First-principles data

harmonic transition-state theory on RPBE//rev-vdW-DF2 run on the reaction Si3H8* → SiH3SiH2SiH2* + H* on Si-terminated C54-TiSi2(111) precovered with 10.3 CH3 per nm², 1.36 nm² cell (remark: the surface itself rearranges; it may split as it lands; the layer has a lower arrangement that the search missed; the layer rearranges into a lower form than its reference; may include a further rebuilding of the surface; the barrier may be too low, as DFT didn't follow the whole path; the reactant is unbound in this method, so this means little) finished: log10 of the forward rate constant in s⁻¹ (200 °C) = -10.1, log10 of the forward rate constant in s⁻¹ (300 °C) = -6.3, log10 of the forward rate constant in s⁻¹ (400 °C) = -3.6
harmonic transition-state theory on optB88-vdW//rev-vdW-DF2 run on CCHCHCHCHC(ads) → CCHCHCHCC(ads) + H(ads) on the Ir(100) surface (remark: the same calculation in rev-vdW-DF2 missed its lab check on barriers) finished: log10 of the forward rate constant in s⁻¹ (200 °C) = 8.5, log10 of the forward rate constant in s⁻¹ (300 °C) = 9.3, log10 of the forward rate constant in s⁻¹ (400 °C) = 9.9, log10 of the backward rate constant in s⁻¹ (300 °C, per site at unit coverages) = 5.5
harmonic transition-state theory on RPBE//rev-vdW-DF2 run on the reaction H2* + Cl* → HCl* + H* on Al/Cu-terminated θ-CuAl2(101) finished: log10 of the forward rate constant in s⁻¹ (200 °C, per site at unit coverages) = -3.6, log10 of the forward rate constant in s⁻¹ (300 °C, per site at unit coverages) = -1.3, log10 of the forward rate constant in s⁻¹ (400 °C, per site at unit coverages) = 0.2, log10 of the backward rate constant in s⁻¹ (300 °C, per site at unit coverages) = 10.1
harmonic transition-state theory on RPBE//rev-vdW-DF2 run on the reaction CH3CH2OH* → CH2CH2OH* + H* on Rh(111) precovered with 1.9 (MeCp) per nm², 1.57 nm² cell (remark: the reactant is unbound in this method, so this means little) finished: log10 of the forward rate constant in s⁻¹ (200 °C) = 2.1, log10 of the forward rate constant in s⁻¹ (300 °C) = 3.9, log10 of the forward rate constant in s⁻¹ (400 °C) = 5.1